Simulation summary

Q: What does DFT (r2SCAN) give for the (001) surface of TiN (thickness t = 10.5 Å)?
A: The work function is 2.74 eV.
Experiment gives TiN (Fm-3m) a work function of 3.75 eV.

Q: What does DFT (PBE) give for the (010) surface of Ru3Rh (space group Pmmn, No. 59) (thickness t = 4.3 Å)?
A: The work function is 5.06 eV.